DFT results

r²SCAN+rVV10 run on B1-phase Al₀.₆₇Sc₀.₃₃N with B occupying 2.08% of cation sites, stress-free, Al₃₁Sc₁₆BN₄₈ SQS supercell, one configuration finished: mean Bader net atomic charge on aluminum = 2.52 e, mean Bader net atomic charge on scandium = 1.89 e, mean Bader net atomic charge on boron = 2.23 e, mean Bader net atomic charge on nitrogen = -2.31 e
LAK on r²SCAN geometries run on melt-quenched amorphous InGaZnO₄ (quench rate 3 K/ps), Zn atom (bonded to 4 O; 3.98 Å from the defect) at interstitial H (charge -1; as a hydroxyl; nearest metals Ga at 2.4 Å, Ga at 2.5 Å, Zn at 2.5 Å, Ga at 2.8 Å and In at 2.8 Å) (remark: such values missed their lab check; a learned potential made the glass; the structure isn't a minimum in HSE06; metals trap two of the electrons, and in HSE06 such forms are almost never as stable as charge +1; includes a lasting rearrangement of the glass) finished: ⁶⁷Zn quadrupole coupling C_Q (eQV_zz/h) = -27.1 MHz